Relaxed structures from a DFT study of interstitial O near the interface of HfO2/SiO2 on Si(110)

They can include metastable forms and reference structures, such as a clean host or a free molecule. Learned potentials proposed many of the starting structures, and made any amorphous part.

A periodic cell (H4Hf34O131Si122, charge -2), relaxed in r2SCAN:
291
Lattice="10.8885 0 0 0 11.549 0 -0.6497 0.8591 35.8661" pbc="T T T"
Si 2.365 5.843 0.166
Si 6.663 7.96 0.249
Si 2.526 9.85 0.214
Si 6.726 3.952 0.348
Si 7.97 5.987 0.291
Si 1.135 7.899 0.275
Si 7.854 10.021 0.326
Si 2.577 2.122 0.424
Si 1.218 0.212 0.544
Si 6.457 0.375 0.487
Si 8.072 2.036 0.49
Si 1.085 3.916 0.526
Si 3.892 5.952 2.075
Si 5.269 7.899 2.175
Si 3.846 9.789 2.209
Si 5.321 4.055 2.27
Si 9.313 5.971 2.267
Si 10.698 7.912 2.257
Si 9.301 9.848 2.251
Si 5.149 0.194 2.374
Si 10.754 0.159 2.442
Si 9.415 2.083 2.391
Si 3.902 2.166 2.351
Si 10.672 4.041 2.432
Si 2.564 5.979 4.104
Si 6.594 7.886 4.145
Si 6.614 0.176 4.217
Si 2.518 2.149 4.247
Si 7.965 2.108 4.234
Si 6.639 4.062 4.214
Si 7.988 5.988 4.201
Si 1.161 7.886 4.189
Si 2.543 9.787 4.19
Si 7.973 9.802 4.196
Si 1.222 0.177 4.301
Si 1.181 4.08 4.293
Si 5.261 0.194 6.131
Si 3.914 2.131 6.135
Si 5.267 4.058 6.123
Si 3.893 5.974 6.081
Si 9.338 5.983 6.13
Si 5.262 7.886 6.082
Si 10.721 7.89 6.135
Si 3.915 9.808 6.114
Si 9.337 9.806 6.132
Si 10.701 0.188 6.155
Si 9.344 2.124 6.16
Si 10.702 4.062 6.207
Si 1.209 0.192 8.022
Si 7.971 5.983 8.035
Si 1.212 7.902 8.047
Si 6.591 7.888 8.014
Si 6.613 0.203 8.054
Si 2.561 2.128 8.058
Si 7.984 2.129 8.091
Si 1.194 4.047 8.125
Si 6.619 4.05 8.05
Si 2.564 5.962 8.057
Si 2.57 9.821 8.056
Si 7.958 9.807 8.054
Si 9.401 5.996 9.896
Si 5.234 7.887 9.938
Si 10.681 11.729 9.859
Si 3.88 2.139 10.01
Si 9.389 2.125 10.001
Si 5.3 4.029 9.998
Si 3.904 5.931 10.023
Si -0.152 7.92 9.956
Si 3.897 9.829 10.024
Si 9.333 9.818 9.968
Si 5.259 11.755 9.977
Si -0.173 4.074 10.056
Si 1.105 11.736 11.743
Si 2.349 2.173 11.831
Si 6.848 4.023 11.801
Si 8.086 5.999 11.794
Si 6.697 7.877 11.757
Si 1.237 7.869 11.857
Si 8.027 9.825 11.94
Si 6.662 11.775 11.857
Si 8.107 2.061 11.975
Si 2.54 5.944 11.98
Si 2.508 9.849 11.961
Si 1.014 4.077 12.114
Si 5.356 4.1 13.518
Si 5.136 0.448 13.602
Si 3.811 2.349 13.578
Si 5.385 8.011 13.657
Si 4.099 9.926 13.728
Si -0.13 11.729 13.705
Si 4.064 6.013 13.8
Si 9.28 6.014 13.8
Si -0.063 7.795 13.776
Si 9.502 9.697 13.838
Si 9.218 1.909 14.114
Si 10.435 4.003 14.144
O 1.244 11.884 14.652
H 5.827 0.717 14.864
H 8.277 6.235 14.878
O 6.394 8.352 14.898
O 3.26 2.792 15.095
O 5.613 3.94 15.178
O 0.874 7.824 15.152
O 3.501 5.474 15.28
O 8.786 9.315 15.273
O 3.887 9.692 15.347
O 8.233 1.497 15.382
O 0.266 4.239 15.624
Si 4.091 4.022 15.85
Si 7.293 9.231 15.919
O 6.879 10.799 16.036
Si 1.278 11.558 16.233
O 0.46 10.166 16.351
Si 7.636 0.578 16.625
Si 0.951 8.634 16.552
Si 3.479 9.921 16.882
O 2.739 11.366 16.877
O 0.546 1.175 17.002
Si -0.138 4.517 17.169
O 2.447 8.693 17.162
O 9.389 5.396 17.272
O 7.188 8.491 17.314
O 4.038 3.892 17.421
O 6.534 1.385 17.508
O -0.025 8.018 17.64
O 8.828 11.646 17.598
O 10.416 3.175 17.99
O 1.04 5.287 17.952
O 4.58 9.943 18.053
Si 0.499 1.962 18.402
Si 8.637 5.79 18.637
O 7.052 5.932 18.556
O 1.948 2.357 19.004
Si 6.531 1.809 19.095
O 9.007 7.355 19.101
O 7.311 3.192 19.25
Hf 6.876 7.971 19.188
Si 10.505 8.018 19.206
Hf 3.682 3.713 19.38
Hf 9.172 11.148 19.49
O -0.094 1.043 19.619
Si 1.256 5.543 19.569
O 4.804 7.923 19.616
Si 4.284 9.503 19.622
O 5.029 2.045 19.733
O 2.838 5.564 19.769
O 7.768 9.658 19.811
O 10.425 9.464 19.91
O 7.317 0.648 19.954
O 9 5.013 20.004
O 0.609 6.996 19.957
O 2.786 9.809 20.063
O 0.568 4.387 20.448
O 5.057 4.844 20.417
Hf 7.012 4.57 20.656
O 5.312 10.147 20.68
O 6.762 6.765 20.949
Hf 1.617 1.477 21.11
O 3.049 2.965 21.155
Hf 4.547 6.673 21.419
O 9.085 11.294 21.514
Hf 6.977 10.797 21.602
O 3.227 12.036 21.701
Hf 10.094 4.82 21.892
O 0.793 11.197 21.88
Hf 4.625 2.068 22.03
O 6.392 3.077 21.973
O 3.147 7.99 21.995
O 9.587 7.386 22.1
Hf 2.537 10.023 22.086
Hf 10.034 9.463 22.256
O 8.029 5.053 22.461
O 7.829 9.21 22.511
O 9.57 3.046 22.649
O 3.444 5.546 22.698
O 5.706 11.96 22.662
Hf 7.734 7.156 22.804
O 1.101 2.061 22.925
O 1.001 8.788 22.888
O 0.615 5.521 22.98
O 5.622 7.38 23.06
Hf 10.137 0.862 23.336
Hf 1.801 6.991 23.403
O 8.248 1.165 23.715
O 3.756 2.866 23.722
Hf 7.64 3.055 23.66
O 3.842 10.106 23.672
O 9.985 10.508 23.864
O 5.998 4.777 24.379
Hf 4.034 4.862 24.47
Hf 4.798 8.54 24.596
O 6.04 2.01 24.712
O 8.388 6.64 24.685
O 6.333 9.99 24.723
Hf 5.15 11.698 24.679
Hf 1.993 2.26 24.803
O 3.321 6.988 24.769
O 0.18 1.218 25.126
O 2.134 4.238 25.266
O 0.712 6.883 25.329
O 3.326 0.773 25.413
O 8.019 3.575 25.576
Hf 7.126 5.51 25.966
O 5.933 7.205 26.009
O 9.192 9.143 26.011
Hf 9.772 7.345 26.072
Hf 7.656 10.383 26.304
O 4.214 9.21 26.362
O 3.984 5.455 26.606
O 5.921 11.81 26.567
O 8.768 11.99 26.602
Hf 6.63 2.299 26.689
Hf 1.855 5.715 26.733
O 1.704 2.045 26.94
Hf -0.18 12.072 27.075
O 6.283 4.272 27.3
O 8.615 6.145 27.282
O 1.688 10.865 27.409
Hf 3.264 0.782 27.513
O 4.575 2.41 27.454
Hf 4.494 7.559 27.456
O 0.218 4.763 27.554
O 2.442 7.502 27.644
O -0.168 7.549 27.931
O 7.137 9.658 27.991
Hf 1.184 9.038 28.276
Hf 4.551 4.329 28.353
O 2.558 4.524 28.385
O -0.415 1.821 28.468
O 7.226 1.981 28.532
O 10.364 10.429 28.51
Hf 1.082 3.114 28.664
Hf 9.824 5.732 28.921
O 5.067 6.18 29.014
O 4.848 8.693 29.047
O 4.204 11.478 29.163
O 2.553 1.848 29.397
Hf 5.995 10.331 29.463
O 8.37 4.622 29.706
O 8.157 11.435 29.761
Si 9.556 10.608 29.905
Si 7.478 1.356 29.951
O 0.267 4.372 30.131
O 1.712 8.991 30.111
O 4.739 3.406 30.31
O 9.094 9.187 30.409
O 6.062 0.866 30.616
Hf 4.069 1.341 30.624
O 9.947 6.81 30.571
Hf 5.42 7.463 30.684
O 8.359 2.294 30.882
O 7.388 7.052 30.902
O -0.377 11.425 30.936
O 6.246 9.369 31.043
Si 8.206 3.9 31.123
Si 8.79 7.781 31.142
O 3.863 8.295 31.607
Si 2.313 8.518 31.552
O 0.368 2.349 31.666
Si 0.077 3.948 31.69
Si 5.205 4.22 31.69
O 4.795 5.734 31.742
O 6.805 4.073 31.901
O 1.569 7.142 31.98
O 9.441 4.25 32.144
Si -0.197 0.909 32.152
O 3.341 11.897 32.181
O 1.155 4.657 32.675
O 8.964 8.181 32.719
O 1.901 9.635 32.654
O 4.461 3.163 32.767
O 9.288 1.038 32.948
Si 2.305 11.109 33.141
Si 1.252 6.191 33.207
O 0.911 11.926 33.198
O -0.208 6.513 33.817
Si 9.538 7.605 34.074
Si 4.344 3.08 34.386
Si 8.922 1.127 34.495
O 2.276 6.407 34.483
O 2.784 10.954 34.713
O 8.082 2.47 34.884
O 2.799 3.064 34.884
O 8.369 6.853 34.907
H 5.108 8.784 34.929
O 8.139 11.306 34.899
O 5.021 1.708 34.96
O 5.079 4.422 34.953
O 10.2 8.799 34.972
O -0.591 1.269 35.294
H -0.538 4.558 35.289

A periodic cell (H4Hf34O131Si122, charge -1, net moment 1 μB), relaxed in r2SCAN:
291
Lattice="10.8885 0 0 0 11.549 0 -0.6497 0.8591 35.8661" pbc="T T T"
Si 2.363 5.839 0.154
Si 6.656 7.955 0.238
Si 2.528 9.848 0.203
Si 6.721 3.949 0.345
Si 7.969 5.982 0.284
Si 1.131 7.899 0.267
Si 7.847 10.016 0.317
Si 2.571 2.119 0.413
Si 1.212 0.207 0.538
Si 6.449 0.373 0.482
Si 8.071 2.031 0.483
Si 1.075 3.915 0.516
Si 3.886 5.95 2.069
Si 5.266 7.894 2.167
Si 3.841 9.788 2.204
Si 9.296 9.846 2.243
Si 3.894 2.167 2.344
Si 5.319 4.052 2.267
Si 9.309 5.971 2.264
Si 10.698 7.908 2.253
Si 5.144 0.19 2.371
Si 10.754 0.153 2.439
Si 9.413 2.081 2.387
Si 10.672 4.037 2.428
Si 2.564 5.976 4.099
Si 6.589 7.887 4.137
Si 6.608 0.177 4.213
Si 2.517 2.145 4.243
Si 7.963 2.104 4.229
Si 6.635 4.062 4.212
Si 7.984 5.984 4.197
Si 1.157 7.885 4.185
Si 2.541 9.783 4.185
Si 7.969 9.8 4.188
Si 1.218 0.177 4.299
Si 1.18 4.08 4.29
Si 5.26 0.191 6.13
Si 3.909 2.132 6.135
Si 5.266 4.054 6.122
Si 3.889 5.974 6.077
Si 9.335 5.984 6.126
Si 5.26 7.882 6.077
Si 10.717 7.888 6.129
Si 3.911 9.81 6.112
Si 9.332 9.806 6.125
Si 10.697 0.185 6.151
Si 9.34 2.124 6.157
Si 10.7 4.059 6.203
Si 1.202 0.196 8.02
Si 6.616 4.051 8.05
Si 7.973 5.977 8.034
Si 1.207 7.904 8.041
Si 6.589 7.888 8.008
Si 7.957 9.803 8.049
Si 6.611 0.202 8.055
Si 2.556 2.127 8.057
Si 7.984 2.125 8.09
Si 1.188 4.051 8.125
Si 2.561 5.962 8.053
Si 2.566 9.82 8.054
Si 9.398 6.001 9.899
Si 5.233 7.885 9.931
Si 10.677 11.722 9.859
Si 3.877 2.14 10.01
Si 9.381 2.129 10.007
Si 5.295 4.029 9.997
Si 3.897 5.936 10.018
Si -0.149 7.917 9.954
Si 3.892 9.831 10.022
Si 9.326 9.818 9.968
Si 5.258 11.752 9.977
Si -0.172 4.067 10.063
Si 6.693 7.887 11.749
Si 1.096 11.733 11.744
Si 2.345 2.163 11.823
Si 6.841 4.038 11.796
Si 8.089 6.004 11.8
Si 1.229 7.873 11.862
Si 8.034 9.825 11.948
Si 6.655 11.781 11.864
Si 8.101 2.063 11.982
Si 2.536 5.935 11.98
Si 2.514 9.841 11.966
Si 1.008 4.077 12.124
Si 5.356 4.091 13.519
Si 5.139 0.449 13.616
Si 3.794 2.353 13.58
Si 5.397 8.001 13.659
Si 4.095 9.928 13.747
Si -0.128 11.737 13.709
Si 4.045 6.021 13.806
Si 9.275 6.015 13.809
Si -0.059 7.787 13.79
Si 9.505 9.701 13.852
Si 9.204 1.914 14.121
Si 10.437 4.001 14.155
O 1.244 0.373 14.644
H 5.797 0.772 14.885
H 8.27 6.222 14.887
O 6.417 8.353 14.876
O 3.256 2.795 15.093
O 5.605 3.955 15.173
O 0.885 7.812 15.153
O 3.489 5.47 15.273
O 8.795 9.309 15.279
O 8.222 1.5 15.379
O 3.911 9.657 15.355
O 0.268 4.247 15.622
Si 4.084 4.024 15.861
Si 7.296 9.234 15.924
O 6.879 10.804 16.002
Si 1.289 11.565 16.224
O 0.481 10.165 16.302
Si 7.631 0.572 16.629
Si 0.956 8.635 16.553
O 2.761 11.367 16.837
Si 3.488 9.917 16.891
O 0.552 1.162 17.011
Si -0.139 4.521 17.174
O 2.448 8.695 17.165
O 9.386 5.396 17.264
O 7.172 8.496 17.311
O 4.035 3.892 17.423
O 6.527 1.376 17.506
O -0.036 8.039 17.631
O 8.828 11.632 17.584
O 1.041 5.295 17.944
O 10.419 3.17 17.976
O 4.584 9.95 18.059
Si 0.501 1.961 18.408
O 7.049 5.94 18.541
Si 8.631 5.792 18.632
O 1.949 2.357 19.004
Si 6.525 1.808 19.097
O 9.007 7.356 19.092
O 7.302 3.193 19.238
Hf 6.873 7.969 19.2
Si 10.501 8.025 19.204
Hf 3.681 3.713 19.396
Hf 9.167 11.149 19.494
O -0.1 1.046 19.62
Si 1.257 5.55 19.565
O 4.802 7.925 19.615
Si 4.288 9.506 19.633
O 5.023 2.041 19.731
O 2.839 5.565 19.762
O 7.768 9.658 19.806
O 0.615 7.007 19.942
O 10.424 9.47 19.905
O 7.315 0.648 19.951
O 8.995 5.011 19.995
O 2.789 9.818 20.064
O 0.563 4.396 20.437
O 5.058 4.846 20.418
Hf 7.011 4.566 20.656
O 5.319 10.145 20.687
O 6.766 6.764 20.943
Hf 1.617 1.472 21.118
O 3.048 2.966 21.159
Hf 4.547 6.675 21.426
O 9.085 11.294 21.511
Hf 6.981 10.8 21.614
O 3.228 12.036 21.709
Hf 10.094 4.822 21.891
O 0.793 11.196 21.88
Hf 4.625 2.068 22.044
O 6.393 3.074 21.969
O 3.146 7.991 21.991
O 9.589 7.383 22.091
Hf 2.539 10.022 22.094
Hf 10.037 9.463 22.258
O 8.029 5.053 22.457
O 7.834 9.208 22.509
O 9.571 3.049 22.649
O 3.447 5.546 22.699
O 5.705 11.959 22.666
Hf 7.739 7.155 22.805
O 1.102 2.061 22.927
O 1.003 8.788 22.891
O 0.619 5.519 22.975
O 5.627 7.382 23.056
Hf 10.137 0.864 23.342
Hf 1.802 6.989 23.407
O 8.245 1.163 23.707
O 3.757 2.868 23.726
Hf 7.641 3.056 23.661
O 3.844 10.102 23.675
O 9.983 10.509 23.864
O 6.003 4.777 24.377
Hf 4.038 4.865 24.474
Hf 4.805 8.538 24.601
O 6.042 2.009 24.712
O 8.394 6.641 24.683
O 6.339 9.991 24.723
Hf 5.152 11.696 24.685
Hf 1.993 2.263 24.807
O 3.327 6.988 24.767
O 0.179 1.221 25.129
O 2.137 4.241 25.268
O 0.716 6.883 25.328
O 3.327 0.774 25.414
O 8.023 3.573 25.575
Hf 7.131 5.508 25.966
O 5.937 7.204 26.009
O 9.197 9.145 26.014
Hf 9.776 7.346 26.073
Hf 7.659 10.381 26.308
O 4.223 9.212 26.365
O 3.988 5.458 26.608
O 5.922 11.809 26.57
O 8.767 11.991 26.603
Hf 6.634 2.297 26.691
Hf 1.858 5.717 26.738
O 1.707 2.045 26.94
Hf -0.18 12.07 27.078
O 6.286 4.271 27.297
O 8.619 6.146 27.281
O 1.69 10.864 27.41
Hf 3.267 0.781 27.513
O 4.578 2.408 27.457
Hf 4.5 7.56 27.46
O 0.22 4.762 27.556
O 2.449 7.505 27.645
O -0.16 7.546 27.931
O 7.14 9.657 27.996
Hf 1.19 9.038 28.276
Hf 4.554 4.33 28.351
O 2.561 4.525 28.386
O -0.411 1.818 28.473
O 7.231 1.984 28.535
O 10.367 10.427 28.511
Hf 1.085 3.114 28.661
Hf 9.827 5.731 28.918
O 5.071 6.18 29.018
O 4.848 8.694 29.054
O 4.207 11.477 29.164
O 2.556 1.848 29.398
Hf 5.999 10.33 29.467
O 8.373 4.623 29.708
O 8.164 11.436 29.765
Si 9.561 10.607 29.906
Si 7.482 1.357 29.952
O 0.271 4.369 30.133
O 1.719 8.996 30.114
O 4.743 3.406 30.31
O 9.097 9.188 30.414
O 6.066 0.867 30.618
Hf 4.073 1.341 30.618
O 9.95 6.809 30.573
Hf 5.422 7.465 30.686
O 8.362 2.295 30.887
O 7.39 7.05 30.905
O -0.368 11.421 30.94
O 6.249 9.368 31.048
Si 8.209 3.901 31.125
Si 8.791 7.778 31.138
O 3.866 8.294 31.62
Si 2.318 8.521 31.552
O 0.374 2.348 31.678
Si 0.079 3.946 31.69
Si 5.21 4.223 31.686
O 4.796 5.735 31.749
O 6.808 4.075 31.906
O 1.567 7.148 31.981
O 9.444 4.25 32.149
Si -0.191 0.906 32.151
O 3.341 11.904 32.185
O 1.155 4.657 32.681
O 8.966 8.174 32.719
O 1.903 9.635 32.661
O 4.464 3.165 32.766
O 9.291 1.032 32.946
Si 2.307 11.112 33.136
Si 1.257 6.191 33.201
O 0.91 11.925 33.211
O -0.195 6.517 33.837
Si 9.539 7.601 34.07
Si 4.339 3.079 34.377
Si 8.913 1.121 34.484
O 2.285 6.403 34.482
O 2.79 10.957 34.715
O 8.076 2.467 34.88
O 2.795 3.063 34.881
O 8.373 6.846 34.91
H 5.098 8.775 34.921
O 8.12 11.305 34.889
O 5.013 1.708 34.962
O 5.07 4.418 34.96
O 10.187 8.8 34.979
O -0.613 1.253 35.309
H -0.554 4.547 35.287

A periodic cell (H4Hf34O131Si122), relaxed in r2SCAN:
291
Lattice="10.8885 0 0 0 11.549 0 -0.6497 0.8591 35.8661" pbc="T T T"
Si 2.394 5.833 0.175
Si 8.013 6.004 0.235
Si 6.696 7.974 0.247
Si 2.527 9.857 0.238
Si 6.755 3.962 0.329
Si 1.176 7.895 0.302
Si 7.895 10.03 0.346
Si 1.22 0.223 0.549
Si 6.489 0.372 0.522
Si 8.09 2.048 0.518
Si 2.581 2.126 0.465
Si 1.095 3.927 0.541
Si 3.92 5.958 2.08
Si 9.325 5.975 2.244
Si 5.297 7.905 2.175
Si 3.877 9.797 2.212
Si 5.354 4.068 2.263
Si 10.716 7.908 2.268
Si 9.319 9.845 2.272
Si 5.172 0.202 2.399
Si 10.752 0.166 2.441
Si 9.422 2.095 2.419
Si 3.929 2.179 2.369
Si 10.681 4.051 2.444
Si 2.583 5.985 4.112
Si 6.63 0.182 4.243
Si 6.654 4.072 4.221
Si 8.003 5.995 4.193
Si 1.18 7.889 4.2
Si 6.608 7.89 4.156
Si 2.559 9.793 4.19
Si 7.986 9.804 4.214
Si 1.238 0.185 4.294
Si 7.975 2.116 4.26
Si 2.536 2.158 4.261
Si 1.197 4.088 4.303
Si 5.279 4.065 6.132
Si 3.906 5.98 6.095
Si 9.352 5.99 6.13
Si 5.273 7.892 6.095
Si 10.735 7.895 6.147
Si 3.925 9.813 6.124
Si 9.353 9.811 6.146
Si 5.271 0.199 6.151
Si 10.717 0.194 6.157
Si 3.926 2.138 6.154
Si 9.36 2.13 6.179
Si 10.716 4.07 6.219
Si 1.22 0.197 8.031
Si 7.983 5.989 8.041
Si 6.602 7.894 8.03
Si 6.624 0.208 8.072
Si 2.568 2.135 8.076
Si 7.994 2.134 8.108
Si 1.203 4.054 8.142
Si 6.631 4.057 8.062
Si 2.573 5.968 8.071
Si 1.221 7.906 8.064
Si 2.579 9.826 8.069
Si 7.969 9.813 8.069
Si 9.406 6.003 9.911
Si 10.691 11.735 9.872
Si 3.888 2.145 10.028
Si 9.398 2.13 10.02
Si 5.306 4.035 10.011
Si 3.911 5.938 10.038
Si -0.144 7.925 9.974
Si 5.243 7.892 9.957
Si 3.905 9.834 10.039
Si 9.344 9.823 9.983
Si 5.265 11.76 9.992
Si -0.168 4.08 10.075
Si 6.849 4.029 11.818
Si 8.086 6.005 11.81
Si 6.698 7.884 11.786
Si 1.115 11.743 11.758
Si 2.36 2.179 11.857
Si 1.238 7.878 11.884
Si 6.665 11.779 11.874
Si 8.108 2.066 11.993
Si 2.542 5.951 11.997
Si 8.029 9.831 11.953
Si 2.515 9.855 11.981
Si 1.022 4.082 12.135
Si 5.364 4.106 13.542
Si 5.144 0.449 13.626
Si 3.82 2.351 13.61
Si 5.379 8.015 13.686
Si -0.13 11.726 13.714
Si 4.064 6.016 13.815
Si 9.28 6.012 13.819
Si -0.072 7.797 13.799
Si 4.094 9.932 13.76
Si 9.492 9.702 13.853
Si 9.222 1.911 14.128
Si 10.442 4.006 14.167
O 1.241 11.868 14.68
H 5.848 0.721 14.881
H 8.283 6.231 14.906
O 6.365 8.346 14.96
O 3.272 2.791 15.14
O 5.623 3.957 15.213
O 0.848 7.822 15.198
O 3.498 5.485 15.307
O 8.761 9.351 15.3
O 8.236 1.492 15.411
O 3.859 9.712 15.389
O 0.26 4.244 15.669
Si 4.096 4.039 15.859
Si 7.276 9.242 15.941
O 6.842 10.801 16.119
Si 1.255 11.553 16.255
O 0.429 10.169 16.406
Si 7.611 0.597 16.637
Si 0.925 8.638 16.584
Si 3.448 9.927 16.916
O 2.701 11.369 16.942
O 0.507 1.174 17.018
Si -0.122 4.52 17.207
O 2.417 8.697 17.215
O 4.044 3.929 17.449
O 9.41 5.406 17.361
O 7.188 8.501 17.358
O 6.528 1.427 17.54
O 8.79 11.665 17.646
O -0.054 8.029 17.688
O 1.071 5.274 18.005
O 10.422 3.188 18.051
O 4.536 9.943 18.115
Si 0.483 1.947 18.414
O 7.054 5.901 18.648
Si 8.645 5.774 18.715
O 1.943 2.33 19.022
Si 6.514 1.818 19.123
O 8.984 7.349 19.176
Hf 6.853 7.955 19.19
Si 10.485 8.018 19.245
O 7.312 3.183 19.351
Hf 3.659 3.729 19.368
Hf 9.128 11.154 19.504
Si 1.26 5.562 19.613
O -0.103 1.029 19.651
O 4.775 7.925 19.675
Si 4.231 9.503 19.67
O 5.009 2.072 19.77
O 2.846 5.596 19.854
O 7.721 9.641 19.888
O 7.267 0.631 19.984
O 0.594 7.002 20.001
O 10.389 9.463 19.971
O 9.002 5.004 20.096
O 2.737 9.834 20.139
O 0.586 4.381 20.483
O 5.029 4.797 20.516
Hf 7.004 4.566 20.738
O 5.237 10.14 20.762
O 6.704 6.739 21.02
Hf 1.623 1.484 21.087
O 3.005 2.978 21.158
Hf 4.495 6.659 21.431
O 9.048 11.313 21.543
Hf 6.92 10.786 21.617
O 3.188 12.054 21.814
Hf 10.104 4.67 21.928
Hf 4.593 2.131 22.018
O 3.094 7.987 22.012
O 0.736 11.221 22
O 6.4 3.076 22.071
O 9.558 7.466 22.094
Hf 10.009 9.451 22.228
Hf 2.507 10.019 22.157
O 8.085 5.044 22.542
O 7.81 9.233 22.602
O 5.667 12.023 22.642
O 9.453 2.883 22.686
O 1.026 2.185 22.841
O 3.401 5.596 22.806
Hf 7.738 7.153 22.805
O 0.958 8.804 22.948
O 0.524 5.562 22.995
O 5.61 7.435 23.119
Hf 10.152 0.897 23.236
Hf 1.789 6.997 23.446
O 3.749 2.925 23.747
Hf 7.59 2.922 23.756
O 3.8 10.031 23.783
O 8.243 0.987 23.899
O 9.813 10.499 23.898
O 5.965 4.718 24.455
Hf 4.001 4.877 24.563
O 6.313 10.135 24.635
Hf 5.002 11.684 24.598
O 8.319 6.778 24.748
Hf 4.893 8.504 24.661
O 6.044 1.908 24.784
Hf 1.925 2.316 24.764
O 3.333 7.149 24.83
O 0.195 1.163 25.018
O 3.159 0.779 25.274
O 2.082 4.298 25.31
O 0.7 6.821 25.342
Hf 8.311 10.538 25.4
O 7.949 3.543 25.653
Hf 7.143 5.472 26.013
O 5.856 7.103 26.03
O 9.811 9.241 26.032
Hf 9.806 7.349 26.081
O 8.872 12.03 26.486
Hf 6.418 2.377 26.739
O 3.874 5.475 26.681
O 4.557 9.277 26.663
O 5.338 11.841 26.66
Hf 1.74 5.729 26.843
O 1.611 2.039 26.89
O 7.419 9.777 27.036
Hf -0.103 12.073 27.046
O 4.381 2.591 27.191
O 8.593 6.151 27.313
Hf 3.281 0.79 27.418
O 6.206 4.325 27.398
O 1.722 10.848 27.388
Hf 4.495 7.379 27.534
O 0.143 4.636 27.553
O 2.477 7.614 27.655
O -0.062 7.329 27.91
Hf 5.831 10.214 27.965
Hf 1.044 9.044 28.199
Hf 4.387 4.223 28.435
O -0.428 1.746 28.492
O 6.792 1.77 28.55
O 2.442 4.574 28.491
O 10.321 10.441 28.451
Hf 1.048 3.032 28.689
Hf 9.784 5.634 28.942
O 5.541 8.493 28.971
O 4.323 11.439 29.021
O 4.842 6.086 29.092
O 2.633 1.815 29.265
O 7.932 11.307 29.546
O 8.272 4.614 29.729
Si 9.385 10.602 29.773
Si 7.279 1.196 29.962
O 0.194 4.301 30.131
O 1.369 8.933 30.097
O 8.973 9.137 30.223
O 4.657 3.306 30.315
Hf 4.094 1.137 30.596
O 8.354 2.176 30.639
O 9.881 6.776 30.566
Hf 5.434 7.226 30.728
O 6.022 0.939 30.934
O 3.703 8.567 30.882
O 10.259 11.413 30.86
Si 8.171 3.733 31.073
O 7.33 7.255 31.07
Si 8.828 7.837 31.149
Si 2.137 8.472 31.434
O 0.381 2.249 31.614
Si 0.044 3.843 31.694
Si 5.177 4.043 31.714
O 4.82 5.593 31.746
O 6.777 3.886 31.866
O 1.819 6.974 31.906
O 4.68 8.606 32.013
Si -0.303 0.841 32.091
O 9.389 4.074 32.113
O 3.232 11.742 32.09
O 1.106 4.592 32.66
O 9.09 8.342 32.669
O 1.964 9.45 32.677
O 4.413 3.079 32.806
O 9.229 1.097 32.925
Si 2.231 10.994 33.111
O 0.783 11.695 33.05
Si 1.287 6.127 33.179
O -0.182 6.583 33.642
Si 9.595 7.675 34.034
Si 4.343 3.044 34.436
Si 8.957 1.151 34.506
O 2.268 6.357 34.467
O 2.706 10.941 34.67
O 8.394 6.921 34.813
O 8.135 2.489 34.925
O 2.799 3.056 34.916
O 5.105 4.396 34.935
H 5.14 8.818 34.925
O 8.198 11.324 34.925
O 5.025 1.677 34.997
O -0.613 8.816 34.96
O -0.492 1.278 35.194
H -0.501 4.616 35.267
